Computed values

Compound & Case & Functional & Remark & Result \\
\hline
Ga on Ta's site in amorphous Ta4N5 & mean over sites & DFT-r2SCAN & not checked against measurements; a learned potential made the glass; only 2 sites gave a value; sites were chosen for an easy hop of the host's atom & binding energy to a neighboring Ta vacancy (positive = attractive) 0.11 eV; barrier to jump into a neighbouring Ta vacancy 0.42 eV \\
reaction Ni(Cp)* → Ni* + (Cp)* on Al/Ni-terminated NiAl(110) precovered with 2.1 I per nm² & periodic surface cell of 0.94 square nanometres & rev-vdW-DF2 & this method missed its lab check on clean surfaces' barriers; only an estimate, as no saddle converged & barrier height from the adsorbed reactant to the transition state 1.64 eV; activation barrier for the back reaction starting from separately adsorbed products 0.62 eV; transition-state destabilization relative to the clean surface, both energies referenced to the gas (positive = less stable) -0.21 eV \\
single Cu adatom on Cu(100) with 25% of the surface-layer atoms replaced by Sb & - & transition-state theory on r²SCAN+rVV10 & not checked against measurements; the adatom is metastable, as it's lower once it enters or rearranges the surface; the added element's arrangement is assumed & single-path hopping rate in the most favourable direction at 25 °C 380000 s⁻¹; single-path hopping rate in the most favourable direction at 100 °C 9.7e+06 s⁻¹; single-path hopping rate in the most favourable direction at 250 °C 3.9e+08 s⁻¹; single-path hopping rate in the most favourable direction at 400 °C 3e+09 s⁻¹ \\
wurtzite GaN with Sc on 16.7% of the cation sites & (0001) film at +1% biaxial strain, one quasi-random Ga40Sc8N48 cell & r²SCAN+rVV10 & - & volume per cation site 23.84 Å3; c/a lattice parameter ratio 1.578; mean wurtzite u value 0.3839; average in-plane stress (positive = tensile, negative = compressive) 3.6 GPa \\